## SnGeSi2O8 (Cmm2), +3.6% uniaxial strain along [100]
GW (G₀W₀@PBE) results
calculated smallest direct gap: 4.404 eV

## SnSi7C8 (R3m), +2.4% shear strain between [0001] and [1-100]
optB88-vdW results
calculated smallest direct gap: 2.526 eV

## ordered BaZr0.5Ti0.5O3 (P4mm, #99), -1% (110) biaxial strain
r²SCAN+rVV10 results
calculated smallest direct gap: 2.940 eV

## ordered Al2Hf0.5Ti0.5O5 (Amm2, #38), -2.4% (001) biaxial strain
PBEsol results
calculated smallest direct gap: 3.302 eV

## zinc-blende AlP (F-43m), -2% biaxial strain in the (001) plane
PBE+D3 results
calculated smallest direct gap: 3.355 eV
experiment: unstrained AlP (zincblende, F-43m): smallest direct gap = 3.62 eV (300 K, excitonic gap, photoluminescence)

## ordered Na2S0.5Se0.5 (P4/mmm, #123), +2% (001) biaxial strain
PBE0@PBE results
calculated smallest direct gap: 3.795 eV

## Cs2I6Sn (Fm-3m, #225), uniaxial strain ∥ [111]: -2.25%
HSE06@PBE results
calculated smallest direct gap: 0.918 eV

## BaHfS3 (P63/mmc, #194)
HSE06+D3(BJ) results
calculated smallest direct gap: 0.933 eV